{"compound": "divanadium nitride", "space_group": "No. 162", "system": "Bi dissolved, rich limits set by the pure elements or spontaneous vacancies, ignoring other compounds", "method": "RPBE on r2SCAN geometries", "remark": "the same calculation in r2SCAN missed its lab check; this route is in doubt", "equilibrium Ea for V-vacancy-assisted diffusion from the ground-state site, V-rich [eV]": 3.20, "equilibrium activation energy Q for diffusion via V vacancies in the N-rich limit, measured from its lowest-energy site [eV]": 1.93}